Simulation summary

According to DFT (PBEsol), Rb₆H₄IBr [#12] (lattice fixed to that of Cs₆H₄IBr) (remark: without LO-TO splitting) has a highest zone-center phonon frequency of 576 cm⁻¹.